We ran r²SCAN+rVV10 on lead at the titanium position (Pb_Ti) (site 2 of 2) in Th2S3-type Ti2O3 (on 1 of 16 sublattice sites) and found that its net spin magnetisation per cell is 0.000 μ_B and its maximum site-projected spin moment is 0.000 μ_B.
We ran r2SCAN on silicon at the phosphorus position (Si_P) (site 3 of 3) in monoclinic Ga2Al4P3As3 [Cm, no. 8] (on 1 of 6 sublattice sites) (remark: doubtful) and found that its net spin magnetisation per cell is 0.219 μ_B and its maximum site-projected spin moment is 0.048 μ_B.
When germanium at the tantalum position (Ge_Ta) in wolframite-type InTaO4 (on 1 of 4 sublattice sites) is calculated with PBEsol+SOC, the net spin magnetisation per cell is 0.999 μ_B, the maximum site-projected spin moment is 0.261 μ_B and the magnitude of the largest atomic orbital magnetic moment is 0.001 μ_B.
When a neutral indium monovacancy (V_In) in tetragonal InAl2BN4 [P-42m, no. 111] (32 atoms per supercell) is calculated with PBEsol, the net spin magnetisation per cell is 3 μ_B and the maximum site-projected spin moment is 0.425 μ_B.
When phosphorus at the selenium position (P_Se) (6-fold site) in a sheet of Bi2Se2Te (on 1 of 14 sublattice sites) is calculated with HSE06 (remark: doubtful), the net spin magnetisation per cell is 1 μ_B.
We ran PBEsol on a neutral P interstitial in CsNbP2O8 [C2/m] (36-atom cell) and found that its net spin magnetisation per cell is 1 μ_B and its maximum site-projected spin moment is 0.233 μ_B.
When strontium at the actinium position (Sr_Ac) in orthorhombic AcScO3 [Imma, no. 74] (on 1 of 8 sublattice sites) is calculated with r2SCAN (remark: doubtful: the moment doesn't fit the electron count, so bands are partly filled on this k-mesh), the net spin magnetisation per cell is 0.856 μ_B and the maximum site-projected spin moment is 0.064 μ_B.
We ran mBEEF on iron at the indium position (Fe_In) in trigonal InSiTe3 [P-31m, no. 162] (on 1 of 6 sublattice sites) and found that its net spin magnetisation per cell is 5.002 μ_B and its maximum site-projected spin moment is 3.676 μ_B.
When tellurium at the iodine position (Te_I) (site 2 of 2) in orthorhombic Cs4AgI3 [Cmmm, no. 65] (on 1 of 12 sublattice sites) is calculated with PBEsol, the net spin magnetisation per cell is 1 μ_B and the maximum site-projected spin moment is 0.406 μ_B.
We ran N12 on a neutral In vacancy (site 2 of 6) in In3AlAs4 [Cm] (48-atom cell) (remark: doubtful: the moment doesn't fit the electron count, so bands are partly filled on this k-mesh) and found that its net spin magnetisation per cell is 0.557 μ_B and its maximum site-projected spin moment is 0.084 μ_B.
When a neutral aluminum antisite on the iron site (Al_Fe) (next to 2 Al and 12 Fe) in tetragonal Fe8Al [I4/mmm, no. 139] (27 atoms per supercell) is calculated with LDA (remark: doubtful), the net spin magnetisation per cell is 49.67 μ_B.
We ran r²SCAN+rVV10 on a neutral F interstitial in MgV2O2F6 [C2] (33-atom cell) and found that its net spin magnetisation per cell is 5 μ_B and its maximum site-projected spin moment is 0.799 μ_B.
We ran AM05 on tin at the indium position (Sn_In) (site 2 of 4) in monoclinic In4NAs3 [P2_1, no. 4] (on 1 of 16 sublattice sites) (remark: doubtful: the moment doesn't fit the electron count, so bands are partly filled on this k-mesh) and found that its net spin magnetisation per cell is 0.740 μ_B and its maximum site-projected spin moment is 0.095 μ_B.
When gallium at the tin position (Ga_Sn) (site 2 of 2) in trigonal Ca9Sn3O2 [P-3m1, no. 164] (on 1 of 6 sublattice sites) is calculated with r2SCAN, the net spin magnetisation per cell is 1 μ_B and the maximum site-projected spin moment is 0.109 μ_B.
We ran r2SCAN on a neutral aluminum monovacancy (V_Al) (next to 4 Al, 6 Co and 4 Cu) in tetragonal Co3CuAl2 [P4mm, no. 99] (24 atoms per supercell) (remark: doubtful) and found that its net spin magnetisation per cell is 15.67 μ_B.
When Ir substituting for Sn (site 1 of 2) in SnS2 [R-3m] (1 in 12) is calculated with GAM, the net spin magnetisation per cell is 1 μ_B and the maximum site-projected spin moment is 0.391 μ_B.
We ran r2SCAN on a neutral I interstitial in CsLiI2 [P4/nmm] (64-atom cell) and found that its net spin magnetisation per cell is 1 μ_B and its maximum site-projected spin moment is 0.439 μ_B.
When niobium at the zirconium position (Nb_Zr) in cubic Ba2ZrTiO6 [Fm-3m, no. 225] (on 1 of 4 sublattice sites) is calculated with r2SCAN (remark: doubtful), the net spin magnetisation per cell is 0.333 μ_B and the maximum site-projected spin moment is 0.101 μ_B.
When arsenic at the selenium position (As_Se) (next to 1 Cu and 2 Ga) in tetragonal CuInGa4Se8 [P-42m, no. 111] (on 1 of 16 sublattice sites) is calculated with DD-r²SCANH (remark: doubtful), the net spin magnetisation per cell is 0.000 μ_B and the maximum site-projected spin moment is 0.000 μ_B.
We ran PBEsol on a neutral antimony antisite on the gallium site (Sb_Ga) (site 2 of 6) in triclinic InGa6As4Sb3 [P1, no. 1] (28 atoms per supercell) (remark: doubtful) and found that its net spin magnetisation per cell is 0.217 μ_B and its maximum site-projected spin moment is 0.031 μ_B.
When gallium at the carbon position (Ga_C) in cubic SiC2N4 [Pn-3m, no. 224] (on 1 of 16 sublattice sites) is calculated with PBEsol, the net spin magnetisation per cell is 1 μ_B and the maximum site-projected spin moment is 0.219 μ_B.
We ran HISS on a neutral bismuth monovacancy (V_Bi) (site 1 of 2) in rhombohedral CaBi2RuO6 [R3, no. 146] (30 atoms per supercell) and found that its net spin magnetisation per cell is 9 μ_B and its maximum site-projected spin moment is 1.967 μ_B.
We ran r2SCAN on indium at the calcium position (In_Ca) in monoclinic LiCaAlN2 [P2_1/c, no. 14] (on 1 of 8 sublattice sites) and found that its net spin magnetisation per cell is 1 μ_B and its maximum site-projected spin moment is 0.153 μ_B.
When scandium at the tin position (Sc_Sn) in orthorhombic Sr2SnO4 [Cmce, no. 64] (Sc doping level: 16.7%) is calculated with LDA, the net spin magnetisation per cell is 1 μ_B and the maximum site-projected spin moment is 0.194 μ_B.